Simulation summary

A 2D form of Al₅InSe₃Te₃ (biaxial in-plane strain ε = +2%) was studied in HSE06@PBE, where its calculated band gap equals 2.13 eV. orthorhombic niobium molybdenum oxide (NbMoO₅) (space group No. 38) (under 2 GPa) was studied in HSEsol, where its calculated band gap equals 0.00 eV. Experimentally, Zn2In2O5 (phase not stated) has a band gap of 2.9 eV (3.6e+20 carriers per cm³). Zn2In2O5 (space group P63/mmc) was studied in PBEsol+D3, where its calculated band gap equals 0.85 eV. Within GGA-PBEsol, VCuI2H (space group P2/m) (on the lattice of VCuI2F) (remark: doubtful: the gap is so narrow that the bands may be crossed or inverted) is found to have a calculated band gap of 0.03 eV. Within PW91, CuPt-ordered Ga₀.₅Al₀.₅As ((0001) in-plane biaxial strain of +2%, no out-of-plane cell relaxation) is found to have a calculated band gap of 0.31 eV. trigonal B₂Ga₃InP₆ (space group No. 156) was studied in HSE06@PBE, where its calculated band gap equals 0.88 eV. In6NP3Sb2 (space group P3m1) (-2.4% uniaxial strain along [1-100], other dimensions held) was studied in GGA-PBE, where its calculated band gap equals 0.00 eV. orthorhombic intermetallic W₃Ta₃PtAg (space group No. 47) (-1.5% biaxial strain parallel to (001)) was studied in vdW-DF, where its calculated band gap equals 0.00 eV.